First-principles data

- Rh2PdCu9 in P4/mmm: r²SCAN Re εr at 633 nm wavelength -9.0, Im(ε) at 633 nm 19